DFT results

LAK on r2SCAN geometries predicts that an O atom (bonded to 1 Ga and 3 Zn at 1.87 to 2.03 Å) in gallium zinc oxide (amorphous, 1 Ga per 1 Zn) (defect-free, quenched sample 5) (remark: such values missed their lab check; a learned potential made the glass) has a nuclear quadrupole coupling constant C_Q of ¹⁷O of -1.11 MHz.

HSE06 on r2SCAN geometries predicts that an O atom (bonded to 2 In and 2 Zn; 3.10 Å from the defect) at an O vacancy holding two H (charge 0; as two H on metals; the missing O was bonded to 3 In and 1 Zn; nearest metals In at 2.1 Å, In at 2.1 Å, Zn at 2.3 Å, In at 2.5 Å and Zn at 2.9 Å) in amorphous In-Ga-Zn oxide (In:Ga:Zn = 3:1:1) (remark: such values missed their lab check; a learned potential made the glass) has a nuclear quadrupole coupling constant C_Q of ¹⁷O of -2.53 MHz.

LAK on r2SCAN geometries predicts that an O atom (bonded to 3 In and 1 Ga; 3.23 Å from the defect) at interstitial H (charge +1; as a hydroxyl; nearest metals Ga at 2.4 Å, In at 2.6 Å, Ga at 2.7 Å, Ga at 2.7 Å and In at 3.2 Å) in amorphous oxide with a metal composition of In:Ga:Zn = 3:2:1 (remark: such values missed their lab check; a learned potential made the glass) has a nuclear quadrupole coupling constant C_Q of ¹⁷O of 0.89 MHz.

LAK on r2SCAN geometries gives an O atom (bonded to 3 Ga; 3.09 Å from the defect) at an O vacancy (charge +2; the missing O was bonded to 3 Ga; nearest metals Ga at 2.4 Å, Ga at 2.5 Å, Ga at 2.7 Å, Ga at 3.1 Å and Ga at 3.7 Å) in amorphous Ga2O3 (remark: such values missed their lab check; a learned potential made the glass; includes a lasting rearrangement of the glass) a nuclear quadrupole coupling constant C_Q of ¹⁷O of 6.20 MHz.